Computed values

According to HLE16, C12H14N4O2 [P21/c, no. 14] (at 4.5 GPa) (remark: doubtful) has a hole effective mass (harmonic mean over directions) of 8.023 m_e. At the DFT-r2SCAN level, ordered Pd4Ga3Sn0.5Ge0.5 [R3, no. 146] (-0.5% biaxial strain in the (0001) plane) shows a lattice parameter a of 6.977 angstrom, a c of 17.38 angstrom, a mass density of 9.936 g/cm³, a mean NN distance of 2.565 angstrom, a shortest bond length from Pd to its first coordination sphere of 2.534 angstrom and a longest Pd bond length in the first coordination shell of 3.146 angstrom. According to mTASK, ordered PbHgS0.5Se1.5 [P3m1, no. 156] has a theoretical smallest valence-to-conduction band gap at the same k-point of 0.986 eV. At the WC level, Ca3CePd4 [P4/mmm, no. 123] shows a net magnetization of 0.07 μB per atom. At the DFT (LDA) level, Cu2Mo [I4/mmm, no. 139] shows a theoretical band gap Eg of 0.00 eV. At the GAM level, ordered CdSiP0.5As1.5 [Cm, no. 8] (P1 order with 50% unlike pairs) (remark: doubtful: it includes the strain energy of another functional's geometry) shows an E_f of 0.06 eV per atom. According to DFT-PBEsol, pyrochlore-type O7Sc2Si2 has a CBM effective mass of 1.71 m_e. According to DFT-r2SCAN, PtZn3 [I4/mmm] has an elastic constant C13 of 110.7 GPa, an elastic constant C33 of 220.8 GPa, an elastic constant C44 of 76.80 GPa and a Poisson's ratio from the Hill-averaged bulk and shear moduli of 0.332. At the SevenNet-l3i5 (machine-learned potential) level, Hf3Pt [Pm-3n] shows a lowest optical phonon frequency at Γ (imaginary shown as negative) of 68.97 cm^-1. At the HSE06+D3(BJ) level, PtSe6SnV [Cm, no. 8] (spins ferromagnetic) shows a largest atomic spin magnetic moment of 1.840 μB. At the DFT-HSE06 level, Mg2Cd3S4Se [I-4m2] shows a theoretical band gap Eg of 2.77 eV. According to TPSSh, AuCl4K [C2/c, no. 15] has a theoretical smallest valence-to-conduction band gap at the same k-point of 2.880 eV.